First-principles data

compound  case  theory  remark  Ir 4f7/2 core-level binding energy relative to E$_F$ (calibrated against one experimental peak) [eV]  Ir 4f7/2 CLS relative to the substrate component [eV]
clean Ir(111)  surface Ir atom (bonded to 9 Ir, and to C of the adsorbate; 0.2 Å above the adsorbate-free surface's top heavy atom; one of 2 alike) beside intact adsorbed benzotriazole, surface concentration Γ = 0.98 nm⁻²  PBEsol ΔSCF on r2SCAN+rVV10 geometries  its lab check passed, but had no case like this  60.42  -0.39